Calculations on gaseous CF3CH=CHCF3 (name: (E)-1,1,1,4,4,4-hexafluoro-2-butene) with G0W0@ωB97X-D3(BJ)//ωB97X-D3(BJ) (remark: not checked against measurements) yield an ionization energy of occupied level 11, counted from the highest, degenerate levels grouped of 20.7 eV, an ionization energy of occupied level 12, counted from the highest, degenerate levels grouped of 20.8 eV, an ionization energy of occupied level 13, counted from the highest, degenerate levels grouped of 22.0 eV, an ionization energy of occupied level 14, counted from the highest, degenerate levels grouped of 23.5 eV, an ionization energy of occupied level 15, counted from the highest, degenerate levels grouped of 25.0 eV and an ionization energy of occupied level 16, counted from the highest, degenerate levels grouped of 27.3 eV.